Computed values

Within harmonic transition-state theory on rev-vdW-DF2, the reaction SiF2* → SiF* + F* on Si-terminated Mo5Si3(110) (remark: this method missed its lab check on barriers) is found to have a lg(k_fwd/s⁻¹) at 200 °C of 2.4, a lg(k_fwd/s⁻¹) at 300 °C of 4.1, a lg(k_fwd/s⁻¹) at 400 °C of 5.3, a log10 of the reverse rate coefficient in s⁻¹ per surface site at 300 °C, for unit coverages of the reacting species of 8.3 and a log10 of the reactive sticking probability at 300 °C of 0.0.
the gas-phase DEA reaction e⁻ + FeCl → Fe + Cl⁻ was studied in CCSD(T)//ωB97X-D3(BJ) (remark: not checked against measurements; a ground state's spin is unsure), where its thermochemical onset at 0 K equals -0.07 eV.
Within transition-state theory on r2SCAN-D4//PBE0-D3(BJ), the gas-phase reaction Ti(OMe)4 + HF → TiF(OMe)3 + MeOH (remark: not checked against measurements; the reactants first form a complex; the barrier from the reactants' complex may be much higher) is found to have a log10(k′/s⁻¹), with k′ the pseudo-first-order rate constant at 100 Pa co-reactant and 200 °C of 6.5, a log10(k′/s⁻¹), with k′ the pseudo-first-order rate constant at 100 Pa co-reactant and 300 °C of 5.9 and a log10(k′/s⁻¹), with k′ the pseudo-first-order rate constant at 100 Pa co-reactant and 400 °C of 5.4.
hexagonal Ca₅Pb₃ [P6₃/mcm] (r2SCAN-relaxed structure) was studied in LAK + Boltzmann transport with a constant mean free path (remark: the same calculation in r2SCAN missed its lab check; so anisotropic that a polycrystal's value can lie far from the mean), where its ordinary R_H at 295 K (H ∥ a, low-field limit, negative if electron-like) equals -0.634 ×10⁻¹⁰ m³/C, its ordinary weak-field Hall coefficient at 295 K with the field along the c axis (negative for electron-like carriers) equals -32.4 ×10⁻¹⁰ m³/C and its directionally averaged low-field Hall coefficient R_0 at T = 295 K equals -11.2 ×10⁻¹⁰ m³/C.
An O atom (bonded to 1 In and 2 Ga; 3.75 Å from the defect) at an O vacancy (charge +2; the missing O was bonded to 2 In, 1 Ga and 1 Zn; nearest metals Ga at 2.0 Å, Zn at 2.0 Å, In at 2.2 Å, In at 2.7 Å and In at 2.8 Å) in low-density a-InGaZnO₄ (ρ = 5.53 g/cm³) was studied in LAK on r2SCAN geometries (remark: such values missed their lab check; a learned potential made the glass), where its C_Q (e²qQ/h) of ¹⁷O equals 4.21 MHz.
Within r2SCAN on HSE06 geometries, the Nᵢ-Al_Ga complex in gallium mononitride (GaN) (charge +1, spin 1, about Cs symmetry, nucleus: N with 1 N at 1.26 Å, 1 Al at 1.90 Å and 1 Ga at 1.98 Å, part of the defect, 1.26 Å from the atom with the most spin) (remark: in a test radical the isotropic part was over 25% off the all-electron value) is found to have an isotropic part of the nitrogen-14 hyperfine tensor of 21.0 MHz and a ¹⁴N anisotropic hyperfine constant b (A∥ = a + 2b) of 12.1 MHz.
A Zn atom (bonded to 4 O; 3.30 Å from the defect) at an O vacancy holding one H (charge -1; as H on metal; the missing O was bonded to 4 Zn; nearest metals Zn at 1.1 Å, Zn at 1.6 Å, Zn at 2.2 Å, Zn at 3.2 Å and Zn at 3.3 Å) in amorphous In-Ga-Zn oxide (In:Ga:Zn = 1:1:4) was studied in DFT-r2SCAN (remark: such values missed their lab check; a learned potential made the glass; metals trap two of the electrons, and in HSE06 such forms are almost never as stable as charge +1; includes a lasting rearrangement of the glass), where its C_Q(⁶⁷Zn) equals -12.2 MHz and its quadrupolar asymmetry parameter η_Q equals 0.10.
gaseous Ba(OtBu)2 was studied in PBE0-D3(BJ), where its magnitude of the dipole moment equals 5.60 D, its ε_HOMO equals -6.25 eV, its calculated HOMO-LUMO separation equals 5.10 eV, its E_ZPVE equals 651.4 kJ/mol, its S°(298 K) equals 551 J/(mol K) and its strongest infrared absorption peak, harmonic wavenumber equals 3117 cm⁻¹.
Within DFT-r2SCAN, an O atom (bonded to 2 In and 2 Ga; 2.46 Å from the defect) at an O vacancy holding two H (charge +2; as one H on metal and a hydroxyl; the missing O was bonded to 1 In and 2 Ga; nearest metals Ga at 1.6 Å, Ga at 2.0 Å, In at 2.6 Å, Ga at 3.2 Å and Ga at 3.3 Å) in amorphous oxide with a metal composition of In:Ga:Zn = 1:4:1 (remark: not checked against measurements; a learned potential made the glass; without the cell's charged background, about 0.2 eV higher per unit of positive charge; with the core hole its sign may differ) is found to have an O 1s binding energy shift in the initial-state approximation, relative to the O mean in the pristine film of -0.10 eV and an initial-state O 1s core-level binding energy shift relative to the same atom in the defect-free structure of 0.15 eV.
dissociative electron capture by gaseous CFI₃ to give CI₃⁻ and atomic fluorine was studied in r2SCAN-D4//ωB97X-D3(BJ) (remark: not checked against measurements), where its thermochemical onset at 0 K equals 1.71 eV.
The reaction C8H11O2Si* + H2 → C8H12O2Si + H* at a full inhibitor layer of trimethoxy(phenyl)silane (bound by SiPh(OMe)3 + H* → SiC8H11O2* + CH4O; 2.1 per nm²) on amorphous SiO₂ with 4.1×10¹⁴ OH/cm² (in-plane cell area 1.45 nm²) was studied in rev-vdW-DF2//r2SCAN+rVV10 (remark: r2SCAN+rVV10 missed its lab check on layers' densities and losses; one patch of a glass that a learned potential made; the slab has a lower form), where its barrier height measured from the adsorbed state equals 2.52 eV, its E_TS relative to the separated reactants equals 2.48 eV, its energy of the adsorbed products relative to the separated reactants equals 1.08 eV, its reaction energy from the separated reactants to the separated products equals 1.71 eV and its by-product desorption energy equals 0.63 eV.
Within ωB97M-V/C-PCM//B3LYP-D4, the aqueous cleavage of the Si-N bond of Si(NH2)2F-NHSiH3 (a cluster model of silicon nitride) by HF with acetic acid (3 further explicit waters, etchant at 1 mol/L, its parts already together, associative path) (remark: this method missed its lab check; the change with temperature is unreliable; probably overstates the barrier, as another protonated group would leave first; ωB97M-V's Si-N barriers are far below those from measured etch rates) is found to have a log10 of the pseudo-first-order Eyring rate constant per bond in s⁻¹ at 80 °C and 1 mol/L preassociated etchant of 6.0.
Within HSE06 on r2SCAN+rVV10 geometries, polar Pca2₁ ZrO₂ containing Sc on 6.25% of cation sites together with compensating O-site vacancies on 1.56% of O sites ((001) film, 0% biaxial strain, Zr₃₀Sc₂O₆₃ SQS cell, homogeneous polarization switching via the tetragonal phase) (remark: not checked against measurements) is found to have an energy barrier for polarization reversal of 32.1 meV per formula unit.
acetic acid adsorbed on Si(110), with one H on each top Si atom (coverage 0.80 per nm², reacted: C2H5O2 (with H from the surface, on Si)) was studied in RPBE-D3//r2SCAN+rVV10 (remark: not checked against measurements; other products may be lower), where its adsorption energy with surface reaction, referenced to the gas-phase molecule (exothermic negative) equals -0.74 eV.
Within HSE06 on r2SCAN+rVV10 geometries, a freestanding anatase (I41/amd) TiO₂ (101) slab with 6 cation layers (zero adsorbate coverage) (remark: this method missed its lab check; the k-mesh can miss a band edge) is found to have a bulk-referenced ionization potential (average of the two surfaces) of 8.47 eV.
the gas-phase reaction GeMe3(acac) → GeMe3 + acac (acac: acetylacetonato) was studied in CCSD(T)//PBE0-D3(BJ) (remark: not checked against measurements), where its ΔH_diss(298 K) of the bond equals 329.2 kJ/mol.
Within rev-vdW-DF2, the reaction 1/2 [ScCl3]2(g) + 9 Al(CH3)2Cl(g) → Al3Sc(s) + 6 Al(CH3)Cl2(g) + 12 CH3(g) (remark: this method missed its lab check, putting depositions too far uphill) is found to have a reaction energy (electronic) of 22.42 eV, a Δ_rG at 200 °C, p_i = 1 bar for every gas of 16.34 eV, a Δ_rG at 300 °C, p_i = 1 bar for every gas of 15.30 eV and a Δ_rG at 400 °C, p_i = 1 bar for every gas of 14.26 eV.
Within HSE06 on r2SCAN geometries, a hydroxyl's H at interstitial H (charge +1) in amorphous oxide with a metal composition of In:Ga:Zn = 2:1:1 (remark: such values missed their lab check, which had only other elements; a learned potential made the glass; some sites aren't minima in HSE06; some sites include a lasting rearrangement of the glass) is found to have an unsigned quadrupolar coupling C_Q of the ²H nucleus, average of 27 sites of 0.229 MHz, a min. absolute ²H QCC (C_Q, 27 sites) of 0.142 MHz, a largest absolute ²H quadrupole coupling constant C_Q among 27 sites of 0.301 MHz, a spread (1 s.d.) in the absolute value of the nuclear quadrupole coupling constant C_Q of ²H among 27 sites of 0.051 MHz, a mean magnitude of the ²H quadrupolar coupling constant C_Q over the 6 sites whose O is bonded to 2 In and 1 Zn of 0.233 MHz and a size of the quadrupole coupling C_Q of ²H (mean over the 7 sites where its O is bonded to 3 In) of 0.261 MHz.
H abstraction from Si₂H₆* forming SiH₃SiH₂* and H* on Rh(111) functionalized with 1.9 acac per nm² (1.57 nm² cell, acac: acetylacetonate) was studied in optB88-vdW//rev-vdW-DF2 (remark: not checked against measurements; an adsorbed state may be short-lived; only a state on top of the layer, and a chemisorbed one may have been missed; it may split as it lands; a bond is so stretched that an adsorbate may be little more than its pieces), where its reaction energy E_rxn, non-interacting separate adsorbates equals -3.64 eV.
one W atom on free-standing monolayer 1H-WS2 with two neighbouring empty S columns was studied in rev-vdW-DF2 on r2SCAN+rVV10 geometries (remark: the same calculation in r2SCAN+rVV10 missed its lab check), where its E_bind at the most favourable binding site, free-atom reference, positive when bound equals 6.21 eV, its transition-state energy relative to the isolated atom, for passage through the sheet equals -4.00 eV, its energy at the most stable site relative to an adatom on the pristine sheet equals -4.58 eV and its relative energy of the pass-through transition state (zero: adatom on pristine sheet) equals -2.38 eV.
Within DFT-r2SCAN, an O atom (bonded to 2 In and 2 Zn; 3.09 Å from the defect) at an O vacancy holding two H (charge +2; as one H on metal and a hydroxyl; the missing O was bonded to 2 In and 2 Zn; nearest metals In at 2.2 Å, In at 2.6 Å, Zn at 2.7 Å, Zn at 3.0 Å and In at 3.8 Å) in amorphous oxide with a metal composition of In:Ga:Zn = 2:1:2 (remark: not checked against measurements; a learned potential made the glass; the structure isn't a minimum in HSE06; without the cell's charged background, about 0.2 eV higher per unit of positive charge; with the core hole its sign may differ) is found to have an O 1s binding energy shift in the initial-state approximation, relative to the O mean in the pristine film of 0.47 eV and an initial-state O 1s core-level binding energy shift relative to the same atom in the defect-free structure of 0.41 eV.
Within PBEsol on rescaled r2SCAN geometries, chlorine trapped by the aluminum vacancy in cubic IrAl [Pm3̄m] (Cl neighbouring 8 Ir and 6 Al, vacancy creation included, Cl from HCl precursor giving off H₂, Al removed to its elemental phase) (remark: not checked against measurements; the real crystal is probably full of vacancies, unlike this ideal one) is found to have a solution energy E_sol excluding zero-point energy of 6.01 eV and a zero-point-corrected dissolution energy (zero-point term from r²SCAN) of 6.00 eV.
The Va_N-Si_N complex in beta-trisilicon tetranitride (charge +2, C1 symmetry, atom: the defect's Si, with 1 N and 3 Si as neighbours) was studied in RPBE at r2SCAN's lattice, where its largest wavenumber from the one-atom partial Hessian (rest of the lattice frozen) equals 538 cm⁻¹.
The point defect Pᵢ in orthorhombic ordered Hf₀.₅Zr₀.₅O₂ [Cmmm] was studied in DD-RSH-CAM (remark: a lower state may be missing; a charge may not be stable; this method missed its lab check on levels), where its ZPL position for hole capture by a center of charge -4 equals 5.65 eV, its Franck-Condon shift d_FC for capture of a hole by a center of charge -4 equals 0.66 eV, its average vibrational quantum for hole capture by a center of charge -4 equals 65 meV, its S (Huang–Rhys, lower bound) for h⁺ capture at q = -4 equals 10.1, its classical NMP hole-capture barrier (initial charge state -4) equals 9.49 eV and its PL peak position for radiative hole capture by the -4 charge state equals 4.99 eV.
Within r2SCAN on r2SCAN+rVV10 geometries, a surface Ru atom (bonded to 6 Al and 4 Ru, and to Al of the adsorbate; level with the adsorbate-free surface's top heavy atom) beside reacted AlCl3 (split into AlCl2 (on Ru) and Cl (on Al and Ru)) on bare RuAl (110) substrate (adsorbed at a surface density of 1.00 × 10¹⁴ per cm²) (remark: other products may be lower) is found to have an initial-state Bader charge of Ru (no core hole) of -2.38 e and an atoms-in-molecules (AIM) charge on Ru with the core vacancy present and its charge counted of -2.13 e.
the (31-42) twin boundary in hcp Os was studied in RPBE (remark: not checked against measurements), where its work of separation equals 4.82 J/m².
The Va_Ge-F_O complex in rutile germanium oxide (charge -3, atom: O with 2 Ge at 1.75 to 1.76 Å, 2.0 Å from the defect) was studied in PBEsol ΔSCF on r2SCAN geometries (remark: such values missed their lab check), where its O 1s core-level shift relative to the perfect crystal equals -2.52 eV.
Within rev-vdW-DF2, Ni(dmap)2 adsorbed on Al/Ni-terminated NiAl(110) precovered with 12.2 Al per nm² (1.64 nm² cell, dmap: 1-dimethylamino-2-propoxide) (remark: this method missed its lab check on clean surfaces) is found to have an energy of adsorption (negative = exothermic) of -1.81 eV and a ΔE_ads relative to the clean surface (positive = weaker adsorption) of 0.22 eV.
An O atom (bonded to 4 In; 3.49 Å from the defect) at an O vacancy (charge +2; the missing O was bonded to 3 In; nearest metals In at 2.2 Å, In at 2.4 Å, In at 2.6 Å, In at 3.2 Å and In at 3.6 Å) in amorphous In₂O₃ was studied in HSE06 on r2SCAN geometries (remark: such values missed their lab check; a learned potential made the glass), where its C_Q (e²qQ/h) of ¹⁷O equals 2.31 MHz.
Within DFT-r2SCAN, Ru_Cu substitutional defect in amorphous Cu₅₀Zr₅₀ (averaged over sites) (remark: not checked against measurements; a learned potential made the glass) is found to have a substitutional energy with respect to bulk ruthenium and bulk copper of -0.65 eV.
the conversion of adsorbed C₂H₅ and adsorbed oxygen into adsorbed C₂H₄ and adsorbed OH on Mo(111) was studied in harmonic transition-state theory on r2SCAN+rVV10//rev-vdW-DF2 (remark: the same calculation in rev-vdW-DF2 missed its lab check on barriers), where its log10 k_fwd (s⁻¹ per site, unit coverages) at 200 °C equals 2.6, its log10 k_fwd (s⁻¹ per site, unit coverages) at 300 °C equals 4.4, its log10 k_fwd (s⁻¹ per site, unit coverages) at 400 °C equals 5.6 and its log10 of the reverse rate coefficient in s⁻¹ per surface site at 300 °C, for unit coverages of the reacting species equals 6.5.
Within transition-state theory on optB88-vdW//r2SCAN+rVV10, the reaction [C4H8O]H* + Ru(EtCp)2 → [C4H8O]Ru(EtCp)* + EtCpH (Ru(EtCp)2 = bis(ethylcyclopentadienyl)ruthenium) at a full inhibitor layer of butanal (bound by butanal + H* → C4H9O*; 3.0 per nm²) on hydroxylated m-ZrO₂(1̄11) surface (4.5 bridging OH/nm²) (1.33 nm² supercell, gas pressure 10 Pa) (remark: not checked against measurements; the separated products may be too high; with estimated vibrations) is found to have an E_a for desorption of the gaseous product (Arrhenius, 250 °C) of 0.44 eV and a log10 of the desorption rate constant of the gaseous product in s⁻¹ at 250 °C of 12.1.